r2SCAN with HSE06 band edges predicts that the Mg_Pd defect in orthorhombic Pt2PdMgO6 (No. 65) (chemical potential limit: equilibrium with host decomposition phases) has a formation energy E_f of the defect with charge 0 for a Fermi level at the top of the valence band of 1.00 eV.
r2SCAN+rVV10 with HSE06 band edges gives the V_Se defect in rhombohedral TeSe2 (No. 166) (at the defect's most favorable μ limit) (remark: further charges may be stable) a formation energy E_f of the defect with charge +2 for a Fermi level at the top of the valence band of 0.12 eV and a formation energy E_f of the defect with charge 0 for a Fermi level at the top of the valence band of 0.73 eV.